Computed values

PBEsol gives the band of the bend of NH bonded to Hf and N (mixed with the rock of CH3 bonded to N; the higher in wavenumber of 2 such; one mode per cell) at the reacting site after the step O-HfCl3* + Me2NNH2 → O-HfCl2(NHNMe2)* + HCl (earlier: HfCl4 binds at O-H and loses Cl as HCl) on hydroxylated α-cristobalite SiO2(101) (single silanols, 4.9 OH/nm²) (in-plane cell area of 1.6 nm²) (remark: not checked against measurements; the product may have lower forms; rough, from few k-points) a sum of the two in-plane components of the infrared intensity per cell of 6.2 km/mol.

PBEsol gives the band of the N-H stretch of weakly hydrogen-bonded NH bonded to two Si (one mode per cell) at the reacting site before the step N-HfCl3* + N2H4 → N-HfCl2(NHNH2)* + HCl (earlier: HfCl4 binds at N-H and loses Cl as HCl) on β-Si3N4(0001) with NH2 and NH coverages of 6.0 and 6.0 nm⁻² (in-plane cell area of 1.5 nm²) (remark: not checked against measurements) an IIR per cell (E ⊥ surface) of 13 km/mol.

PBEsol gives the band of the O-H stretch of weakly hydrogen-bonded OH bonded to Si (mixed with the O-H stretch of OH bonded to Si; one mode per cell) at the reacting site after the step O-H* + SiMe3(NMe2) → O-SiMe3* + HNMe2 on OH-functionalized Si(111) surface with one group bonded to each top-layer Si (in-plane cell area of 1.2 nm²) (remark: not checked against measurements; an idealized termination; the product may have lower forms) an IIR per cell (E ⊥ surface) of 1.7 km/mol.

rev-vdW-DF2 predicts that the band of the symmetric C-H stretch of CH2 bonded to C and Zn (mixed with the C-H stretch of CH3 bonded to C; one mode per cell) at the reacting site after the step ZnEt2 → ZnEt* + Et* on Ru(0001), with a quarter layer of O in hcp hollows (2×2) (1.0 nm² cell) (remark: not checked against measurements; the product may have lower forms) has an IIR per cell (E ⊥ surface) of 4.3 km/mol.

PBEsol predicts that the band of the bend of OH bonded to two Al (the 3rd highest in wavenumber of 3 such; 2 modes per cell) at the reacting site before the step Ru(dmbd)(CO)3 → Ru(dmbd)(CO)2* + CO (dmbd = 2,3-dimethylbutadiene) on hydroxylated α-Al2O3(0001) slab bearing 15.3 bridging OH per square nanometer of surface (in-plane cell area of 1.4 nm²) (remark: not checked against measurements; less sure, as it couples to atoms that were held; rough, from few k-points) has a sum of the two in-plane components of the infrared intensity per cell of 1200 km/mol.

PBEsol gives the band of the O-H stretch of OH bonded to Ga (one mode per cell) at the reacting site before the step O-H* + O-AlMe2* → (O)2AlMe* + CH4 (earlier: AlMe3 monomer binds at O-H and loses Me as CH4) on amorphous InGaZnO4 surface with 6.9 OH groups per nm² (in-plane cell area of 1.2 nm²) (remark: not checked against measurements; one small patch, and a learned potential made the glass; rough, from few k-points) a sum of the two in-plane components of the infrared intensity per cell of 47 km/mol.